compound & space group & case & method & remark & isotropic HFCC of ²⁹Si [MHz] & axial component b of the ²⁹Si hyperfine tensor (A∥ = a + 2b) [MHz] \\
\hline
Si (elemental silicon) & - & Ru interstitial (Ru_i), charge 0, spin 1, about Td symmetry, nucleus: Si with 4 Si at 2.35 to 2.36 Å, 5.93 Å from the atom with the most spin, mean of 12 alike & PBEsol on HSE06 geometries & the isotropic part lacks core polarization & -3.28 & -0.38 \\
4H-carborundum & - & C-O pair (C_i–O_i), 4H polytype, charge -1, spin 1/2, about Cs symmetry, nucleus: Si with 4 C at 1.83 to 1.89 Å, 2.61 Å from the atom with the most spin, mean of 2 alike & PBEsol on HSE06 geometries & the isotropic part lacks core polarization & -103 & -7.49 \\
beta-Si3N4 & P63/m & interstitial Ta, charge +3, spin 1, about S6 symmetry, nucleus: Si with 4 N at 1.69 to 1.78 Å, 2.86 Å from the atom with the most spin, mean of 6 alike & HSE06 hybrid DFT & the isotropic part lacks core polarization & -3.94 & -0.45 \\
alpha-quartz silicon dioxide & - & N interstitial (N_i), charge 0, spin 1/2, about C1 symmetry, nucleus: Si with 4 O at 1.61 to 1.62 Å, 2.74 Å from the atom with the most spin & DD-PBE0 on HSE06 geometries & the isotropic part lacks core polarization & 0.74 & -0.55 \\
Si2N2O (disilicon dinitride oxide) & Cmc2_1, orthorhombic & vacancy-H pair (V_N–H_i), charge -1, spin 1/2, about C1 symmetry, nucleus: Si with 1 O at 1.63 Å and 3 N at 1.72 to 1.73 Å, 3.13 Å from the atom with the most spin & PBEsol on HSE06 geometries & this charge is never the stable one; the isotropic part lacks core polarization & -50.0 & -2.85 \\